| Formula | Functional | Remark | Result |
|---|---|---|---|
| one Cu adatom on strained W(110) (εxx = εyy = +3%) | transition-state theory on r2SCAN+rVV10 | not checked against measurements | site-to-site jump frequency per path along the easiest direction at 25 °C 780000 s⁻¹; site-to-site jump frequency per path along the easiest direction at 100 °C 1.3e+07 s⁻¹; site-to-site jump frequency per path along the easiest direction at 250 °C 3e+08 s⁻¹; site-to-site jump frequency per path along the easiest direction at 400 °C 1.7e+09 s⁻¹ |
| single Ru atom adsorbed on a two-monolayer pseudomorphic Ru film on Rh(111) | transition-state theory on RPBE with PBEsol's prefactor | not checked against measurements; the added element's arrangement is assumed | site-to-site jump frequency per path along the easiest direction at 25 °C 1100 s⁻¹; site-to-site jump frequency per path along the easiest direction at 100 °C 90000 s⁻¹; site-to-site jump frequency per path along the easiest direction at 250 °C 1.3e+07 s⁻¹; site-to-site jump frequency per path along the easiest direction at 400 °C 2.1e+08 s⁻¹ |
| a single Ru adatom on Ru(0001) with Pt in a quarter of its top layer | transition-state theory on RPBE with r2SCAN+rVV10's prefactor | not checked against measurements; the added element's arrangement is assumed | site-to-site jump frequency per path along the easiest direction at 25 °C 6e-05 s⁻¹; site-to-site jump frequency per path along the easiest direction at 100 °C 0.15 s⁻¹; site-to-site jump frequency per path along the easiest direction at 250 °C 1200 s⁻¹; site-to-site jump frequency per path along the easiest direction at 400 °C 160000 s⁻¹ |
| isolated Mo adatom on Mo(110) with 0.25 ML of Pd substituted into the surface layer | transition-state theory on r2SCAN+rVV10 | not checked against measurements; the added element's arrangement is assumed | site-to-site jump frequency per path along the easiest direction at 25 °C 1.2e-07 s⁻¹; site-to-site jump frequency per path along the easiest direction at 100 °C 0.00098 s⁻¹; site-to-site jump frequency per path along the easiest direction at 250 °C 28 s⁻¹; site-to-site jump frequency per path along the easiest direction at 400 °C 8300 s⁻¹ |
| single Mo atom adsorbed on Ir(111) at a biaxial strain of −3% | transition-state theory on r2SCAN+rVV10 | not checked against measurements | site-to-site jump frequency per path along the easiest direction at 25 °C 51000 s⁻¹; site-to-site jump frequency per path along the easiest direction at 100 °C 1.9e+06 s⁻¹; site-to-site jump frequency per path along the easiest direction at 250 °C 1.2e+08 s⁻¹; site-to-site jump frequency per path along the easiest direction at 400 °C 1.2e+09 s⁻¹ |
| single cobalt atom on the (111) face of palladium | transition-state theory on r2SCAN+rVV10 with PBEsol's prefactor | this method missed its lab check on barriers; the slab's magnetism may be an artefact | site-to-site jump frequency per path along the easiest direction at 25 °C 2.7e+10 s⁻¹; site-to-site jump frequency per path along the easiest direction at 100 °C 7e+10 s⁻¹ |
| single Mo adatom on Zn-substituted Ta(110) (Zn in 1/4 of the top layer) | transition-state theory on RPBE with r2SCAN+rVV10's prefactor | not checked against measurements; the added element's arrangement is assumed | site-to-site jump frequency per path along the easiest direction at 25 °C 3.6e-08 s⁻¹; site-to-site jump frequency per path along the easiest direction at 100 °C 0.00043 s⁻¹; site-to-site jump frequency per path along the easiest direction at 250 °C 19 s⁻¹; site-to-site jump frequency per path along the easiest direction at 400 °C 7100 s⁻¹ |
| isolated Cu adatom on Cu(111) with 0.25 ML of W substituted into the surface layer | transition-state theory on r2SCAN+rVV10 with PBEsol's prefactor | not checked against measurements; the added element's arrangement is assumed | site-to-site jump frequency per path along the easiest direction at 25 °C 6.3e+09 s⁻¹; site-to-site jump frequency per path along the easiest direction at 100 °C 2e+10 s⁻¹; site-to-site jump frequency per path along the easiest direction at 250 °C 7.5e+10 s⁻¹ |
| a single Cu adatom on Hf(0001) | transition-state theory on PBEsol | the same calculation in r2SCAN+rVV10 missed its lab check on barriers | site-to-site jump frequency per path along the easiest direction at 25 °C 1.9e+10 s⁻¹; site-to-site jump frequency per path along the easiest direction at 100 °C 4.9e+10 s⁻¹ |
| a single Bi adatom on Ag(111) | transition-state theory on RPBE with r2SCAN+rVV10's prefactor | the same calculation in r2SCAN+rVV10 missed its lab check on barriers; only a scale, as the barrier is under 3 kT | site-to-site jump frequency per path along the easiest direction at 25 °C 2e+11 s⁻¹; site-to-site jump frequency per path along the easiest direction at 100 °C 2.8e+11 s⁻¹; site-to-site jump frequency per path along the easiest direction at 250 °C 4.2e+11 s⁻¹; site-to-site jump frequency per path along the easiest direction at 400 °C 5.3e+11 s⁻¹ |
| single Zn atom adsorbed on the bare Ta-terminated θ-TaN(0001) surface | transition-state theory on RPBE with rev-vdW-DF2's prefactor | the same calculation in r2SCAN+rVV10 missed its lab check on barriers | site-to-site jump frequency per path along the easiest direction at 25 °C 8.2e+08 s⁻¹; site-to-site jump frequency per path along the easiest direction at 100 °C 4.2e+09 s⁻¹; site-to-site jump frequency per path along the easiest direction at 250 °C 2.6e+10 s⁻¹; site-to-site jump frequency per path along the easiest direction at 400 °C 7.3e+10 s⁻¹ |
| isolated Co adatom on the clean, Ti-terminated TiN(111) surface | transition-state theory on r2SCAN+rVV10 with rev-vdW-DF2's prefactor | this method missed its lab check on barriers; functionals disagree on its spin; the slab's magnetism may be an artefact; only a scale, as the barrier is under 3 kT | site-to-site jump frequency per path along the easiest direction at 250 °C 1.5e+11 s⁻¹; site-to-site jump frequency per path along the easiest direction at 400 °C 2.7e+11 s⁻¹ |
| a single Ta adatom on graphene | transition-state theory on rev-vdW-DF2 with r2SCAN+rVV10's prefactor | the same calculation in r2SCAN+rVV10 missed its lab check on barriers | site-to-site jump frequency per path along the easiest direction at 25 °C 38 s⁻¹; site-to-site jump frequency per path along the easiest direction at 100 °C 5900 s⁻¹; site-to-site jump frequency per path along the easiest direction at 250 °C 1.9e+06 s⁻¹; site-to-site jump frequency per path along the easiest direction at 400 °C 4.6e+07 s⁻¹ |
| single Au adatom on one-layer WSe2 | transition-state theory on r2SCAN+rVV10 | this method missed its lab check on barriers; the prefactor is assumed, and may be tenfold off; only a scale, as the barrier is under 3 kT | site-to-site jump frequency per path along the easiest direction at 25 °C 3.6e+12 s⁻¹; site-to-site jump frequency per path along the easiest direction at 100 °C 5e+12 s⁻¹; site-to-site jump frequency per path along the easiest direction at 250 °C 8e+12 s⁻¹; site-to-site jump frequency per path along the easiest direction at 400 °C 1.1e+13 s⁻¹ |
| Cu/β-Si3N4(0001) (single adatom, clean surface) | transition-state theory on PBEsol with r2SCAN+rVV10's prefactor | the same calculation in r2SCAN+rVV10 missed its lab check on barriers; the surface is metastable, as it has a lower form | site-to-site jump frequency per path along the easiest direction at 25 °C 1.9 s⁻¹; site-to-site jump frequency per path along the easiest direction at 100 °C 530 s⁻¹; site-to-site jump frequency per path along the easiest direction at 250 °C 330000 s⁻¹; site-to-site jump frequency per path along the easiest direction at 400 °C 1.2e+07 s⁻¹ |
| isolated Zr adatom on the clean p(2×2) buckled-dimer Si(100) surface | transition-state theory on HSE06//r2SCAN+rVV10 | the same calculation in r2SCAN+rVV10 missed its lab check on barriers; the program warned about an electronic state; assumes that the spin changes freely along the path; the prefactor is assumed, and may be tenfold off | site-to-site jump frequency per path along the easiest direction at 25 °C 1.2e-19 s⁻¹; site-to-site jump frequency per path along the easiest direction at 100 °C 3.5e-13 s⁻¹; site-to-site jump frequency per path along the easiest direction at 250 °C 9e-06 s⁻¹; site-to-site jump frequency per path along the easiest direction at 400 °C 0.12 s⁻¹ |